Calculated properties

## Si2HI (P21, monoclinic)
HSE06 hybrid DFT results
calculated minimum direct band gap: 1.84 eV
calculated band gap including spin-orbit coupling: 1.79 eV
calculated lowest direct bandgap including spin-orbit interaction: 1.79 eV